RPBE gives Mn substituting for Si at the coincidence interface of Si-terminated CoSi2(111) with Si-terminated 3C-SiC(111) (one solute atom per 1.10 nm², matched at 9:13 surface cells, rotated by 13.9°, SiC strained by 1.5% and 1.5%) (remark: the same calculation in r2SCAN missed its lab check; an idealized interface, with no sites tried inside the SiC) a Rice-Wang change in the work of separation per solute atom (negative if embrittling) (solute on the CoSi2 fracture surface) of -0.38 eV. HSE06 on r²SCAN geometries gives an O atom (bonded to 3 Ga; 3.03 Å from the defect) at interstitial H (charge -1; as H on metal; nearest metals Zn at 1.7 Å, Zn at 1.8 Å, Ga at 3.0 Å, Ga at 3.1 Å and Ga at 3.1 Å) in amorphous Ga-Zn mixed oxide with a molar Ga-to-Zn ratio of 1:1 (remark: such values missed their lab check; a learned potential made the glass; usually not the lowest form at this charge) a quadrupole coupling C_Q of ¹⁷O of 6.33 MHz. PBEsol predicts that rutile-type TiO2 with 1 substitutional Mg on the Ti sublattice and 1 vacancy on the O sublattice per 8-formula-unit cell (lowest arrangement found, (101) film clamped to the lattice of RuO2, space group P1, the ideal rutile cell's axes) (remark: not checked against measurements; for one orientation of the dopants; the film keeps a shear from its dopants' order) has a lattice constant a of 4.619 Å, a lattice constant b of 4.467 Å and a lattice constant c of 2.992 Å. r2SCAN predicts that an O atom (bonded to 1 Ga and 2 Zn; to 2 Ga and 2 Zn without the defect; 2.28 Å from the defect) at an O vacancy (charge 0; the missing O was bonded to 2 Ga and 1 Zn; nearest metals Ga at 1.2 Å, Ga at 1.6 Å, Zn at 2.5 Å, Ga at 3.1 Å and Ga at 3.3 Å) in amorphous Ga-Zn mixed oxide with a molar Ga-to-Zn ratio of 5:1 (remark: not checked against measurements; a learned potential made the glass; with the core hole its sign may differ) has an initial-state O 1s binding-energy shift (relative to its element's mean in the defect-free film) of -0.56 eV and an initial-state O 1s binding-energy shift (relative to the same atom without the defect) of 0.03 eV.